Computed values

Formula, Symmetry, System, Functional, Remark, Result
AlN (aluminium nitride), -, "complex of substitutional Zn on the Al site and a N monovacancy (Zn_Al–V_N), charge 0", r²SCAN, "such values missed their lab check, which had only other elements", "initial-state chemical shift of the Al 2p binding energy with respect to the defect-free host, averaged over 3 atoms located 2.4 Å from the center of the defect 0.66 eV; Al 2p EB(defective) − EB(pristine) in the initial-state picture for an atom 2.9 Å from the defect centre -0.18 eV; initial-state chemical shift of the Al 2p binding energy with respect to the defect-free host, averaged over 2 atoms located 3.3 Å from the center of the defect -0.18 eV"
tetragonal tin monophosphide, -, r2SCAN structure, r²SCAN + SOC + Boltzmann transport with a constant mean free path, the same calculation in r2SCAN missed its lab check; so anisotropic that a polycrystal's value can lie far from the mean, "ordinary RH at 295 K (H ∥ a, low-field limit, negative if electron-like) -2.99 ×10⁻¹⁰ m³/C; initial slope dρ_H/dB of the ordinary Hall resistivity at 295 K for B ∥ c (negative if electron-like) -2.79 ×10⁻¹⁰ m³/C; orientationally averaged weak-field ordinary Hall coefficient at 295 K -2.92 ×10⁻¹⁰ m³/C"
CuAu-I ordered InGaAs2, P-4m2, "vacancy of In next to interstitial H, an ordered alloy, in its lowest form at each charge", DD-r²SCAN, not checked against measurements, "algebraically smallest eigenvalue of Pij, the elastic dipole tensor, in the 0 charge state (positive if the crystal expands) -17.9 eV; second-largest principal component of the elastic dipole tensor for charge state 0 (positive if the defect expands the lattice) -3.5 eV; highest principal component of the elastic dipole tensor, P_max (charge state 0, positive for expansion of the host) -2.2 eV"
Ca2MgPd2, Immm, "(111) top surface, current along [1-10], single crystal with fully diffuse surfaces", r²SCAN + a Boltzmann size-effect model, not checked against measurements; its bulk resistivity comes from a calculation that missed its lab check, square-wire resistivity at 295 K and 5 nm linewidth 32.2 micro-ohm cm; square-wire resistivity at 295 K and 10 nm linewidth 19.7 micro-ohm cm; square-wire resistivity at 295 K and 20 nm linewidth 13.2 micro-ohm cm
a-HfO₂ with an OH site density of 6.7 sites/nm², -, "reaction C3H9Si* + H2 → C3H10Si + H* at a full inhibitor layer of (dimethylamino)trimethylsilane (bound by SiMe3(NMe2) + H* → SiC3H9* + C2H7N; 2.5 per nm²), 1.19 nm² cell", HSE06-D3(BJ)//r²SCAN+rVV10, r2SCAN+rVV10 missed its lab check on layers' densities and losses; one patch of a glass that a learned potential made, "barrier height measured from the adsorbed state 2.35 eV; transition-state energy relative to the separated reactants 2.20 eV; final-state energy with products adsorbed, relative to reactants at infinite separation 0.72 eV; reaction energy from the separated reactants to the separated products 1.32 eV; by-product desorption energy 0.60 eV"
the gas-phase ion-pair formation e⁻ + SnCl(NH2)3 → Sn(NH2)3⁺ + Cl⁻ + e⁻, -, -, B2GP-PLYP-D3(BJ)//ωB97X-D3(BJ), not checked against measurements; a structure keeps a stray imaginary mode, minimum energy thermochemically required for the reaction at 0 K 6.94 eV
an isolated pair of neutral F and Zn atoms, -, "lowest electronic state found, classical scattering by the repulsive part of the potential, by centre-of-mass energy", scalar-relativistic r²SCAN, not checked against measurements, cross section for momentum transfer at an energy of 100 eV 2.43 Å²; cross section for momentum transfer at an energy of 300 eV 1.40 Å²; cross section for momentum transfer at an energy of 1000 eV 0.665 Å²; cross section for momentum transfer at an energy of 3000 eV 0.306 Å²
a-HfSiO₄, -, "reaction Hf-O + NH3 → Hf-NH2 + H-O of one molecule with one Hf-O bond, at one 2.16 Å bond picked as typical, with the attacked Hf bonded to 7 O, and the leaving O to 3 Hf at angles of 90° and 147° to the bond", r²SCAN+rVV10, a learned potential made the glass; other bonds change too; the attacked bond doesn't fully break, change in zero-point energy from the isolated gas molecule and empty glass to the transition state 0.08 eV; ΔZPE of reaction (vs. free molecule + bare glass) 0.14 eV
gaseous TiF4(NHMe2), -, name: (dimethylamine)tetrafluorotitanium, ωB97M-V without VV10//ωB97X-D3(BJ), -, dipole moment 5.42 D
Si dangling bond bonded to two C atoms and one N atom near the interface between nitrided SiO₂ and 4H-SiC(112̄0), -, "0.6 Å into the 4H-SiC from interface 1, total charge 0, reaction: Si-H + HF → Si-F + H2", r²SCAN+rVV10, one path at one site in one model; not checked against measurements, reactant-state energy measured from the neutral passivated site and a gas-phase HF molecule at infinite separation -0.10 eV; transition-state energy relative to the isolated neutral passivated site and gas-phase HF 1.10 eV; ΔE_rxn (separated reactants → separated products) -1.50 eV
low-density amorphous InGaZnO₄ (4.75 g/cm³), -, "O atom (neighbours Ga at 1.84 Å (which has 3 O), Ga at 1.85 Å (4 O), Ga at 1.95 Å (4 O); 2.67 Å from the defect) at an O vacancy (charge +1; the missing O was bonded to 2 In and 1 Ga; nearest metals In at 1.6 Å, Ga at 1.9 Å, Zn at 2.5 Å, In at 2.8 Å and Ga at 3.0 Å)", HSE06 on r²SCAN geometries, a learned potential made the glass; this form is never the stable one in HSE06, s-orbital spin population in the atom's PAW sphere 0.003 electrons; l = 1 projected spin population in the atom's PAW augmentation sphere 0.048 electrons
Sb-doped polar orthorhombic Hf₀.₅Zr₀.₅O₂ (Pca2₁) with Sb on 6.25% of cation sites and charge-compensating vacancies on 1.56% of O sites, -, "stress-free, one quasi-random Hf15Zr15Sb2O63 cell", HSE, not checked against measurements, "Hill bulk modulus, BH 196 GPa; shear modulus (Voigt–Reuss–Hill average) 104 GPa"
bare Mo(110), -, "Al atom (in CH3Al; bonded to C, and to 4 Mo of the surface) of the adsorbed product of the step AlMe2* → AlMe* + Me* (earlier: AlMe3 monomer dissociates at its bond to Me), coverage 0.89 per nm²", r²SCAN on r²SCAN+rVV10 geometries, the product may have lower forms, ground-state Bader charge of Al 1.31 e; Bader charge of Al with the core hole (hole charge included) 0.23 e; adsorbate Bader electron gain in the core-hole state (overstates charge transfer) 1.91
a Si dangling bond (backed by two N and one O) near the interface of Si2N2O on Si(001), -, "3.5 Å into the amorphous Si2N2O from interface 1, total charge +1, reaction: among the atoms of Si-H + H on an anion, a step that breaks O-H and forms H-H", HISS, one path at one site in one model; a more direct path may be much lower; the H2 is bound to the site; not checked against measurements, ETS − EIS 0.76 eV
bare GaN(101̄0), -, "reaction H2O(g) → OH* + H* (dissociative adsorption; OH goes to the Ga atom and H to the N atom) at two top atoms that surface each other across a trough (bare Ga and bare N), 1.32 nm² cell", r²SCAN+rVV10, this method missed its lab check on barriers; no saddle was found, Ea from the start of the path 0.00 eV
reaction Co(iPr-amd)2(g) + Al(CH3)3(g) → CoAl(s) + 2 CH3CN(g) + 13/2 C2H4(g) + 2 HCN(g) + 9/2 H2(g), -, "iPr-amd: N,N'-diisopropylacetamidinate", ωB97M-V with measured sublimation enthalpies and rev-vdW-DF2's formation energy of the solid, this method missed its lab check, reaction enthalpy at 298 K 9.08 eV